DFT results

compound & space group & lab value & method & result \\
\hline
monoclinic lithium nickel oxide & C2/c & LiNiO2 (rhombohedral CsCl2I type, R-3m): density 4.81 g/cm³ & r2SCAN+U & mass per unit volume 4.86 g/cm³ \\
monoclinic YAl4N5 & P21 & - & DFT-r2SCAN & mass per unit volume 3.81 g/cm³; energy relative to the most stable decomposition products 97 meV/atom; E_coh 5.84 eV per atom \\